Simulation summary

r2SCAN run on Ti3MoAl2 (P-3m1), -0.75% uniaxial strain along [0001] finished: mean transverse strain = 0.146 %